First-principles data

r2SCAN-L gives lead incorporated on the indium sublattice in tetragonal InPt₂La₂ (P4/mbm) (1 in 6) an electronic DOS in a window of about ±0.4 eV centered on the Fermi energy of 0.630 states/eV per atom.
LDA (VWN) gives rhombohedral Ti₄MgS₈ (R3̄m) an electronic DOS in a window of about ±0.4 eV centered on the Fermi energy of 0.507 states/eV per atom.
PBEsol gives nickel incorporated on the cobalt sublattice (site 3 of 3) in orthorhombic Al₆Co₅Ru (Cmmm) (5% Ni) an electronic DOS in a window of about ±0.4 eV centered on the Fermi energy of 0.362 states/eV per atom.
PBEsol gives Pb substituting for Nb in C15 NbCr2 (Fd-3m) (1 in 8) an electronic DOS in a window of about ±0.4 eV centered on the Fermi energy of 0.995 states/eV per atom.
r2SCAN gives antimony incorporated on the germanium sublattice in hexagonal Y₅Ge₃ (P6₃/mcm) (1 in 12) an electronic DOS in a window of about ±0.4 eV centered on the Fermi energy of 0.551 states/eV per atom.
OFR2 predicts that orthorhombic In₄N₂AsSb (Pmm2) has an electronic DOS in a window of about ±0.4 eV centered on the Fermi energy of 0.228 states/eV per atom.
GAM predicts that vanadium incorporated on the tantalum sublattice in rhombohedral MoWTaP₃ (R3) (1 in 4) has an electronic DOS in a window of about ±0.4 eV centered on the Fermi energy of 0.423 states/eV per atom.
PBEsol gives neutral antisite strontium on the calcium sublattice (site 3 of 3) in monoclinic Ag₆Ca₅Sr (P2/m) (24-atom cell) an electronic DOS in a window of about ±0.4 eV centered on the Fermi energy of 0.674 states/eV per atom.